GGA-PBE run on AgCuCoSn [F-43m] finished: magnetization M = 0.17 μB per atom